r²SCAN run on O vacancy near the amorphous Al2O3/amorphous InGaZnO4 interface, in the amorphous Al2O3, 0.4 Å away from interface 2 (remark: one site in one model; one charge is only metastable; includes a wider rearrangement of the stack; an unsure charge correction; a lower structure may be missing; the same calculation in HSE06 missed its lab check) finished: (+2/+1) charge transition level above the a-InGaZnO4 VBM = 3.01 eV, (+2/0) charge transition level above the a-InGaZnO4 VBM = 2.34 eV
HISS run on an O vacancy near the interface of amorphous SiO2 on amorphous InGaZnO4, 3.3 Å into the amorphous InGaZnO4 from interface 1 (remark: one site in one model; the glass itself may hold the carrier; includes a wider rearrangement of the stack; a lower structure may be missing; the same calculation in HSE06 missed its lab check) finished: (+2/0) charge transition level above the a-InGaZnO4 VBM = 3.47 eV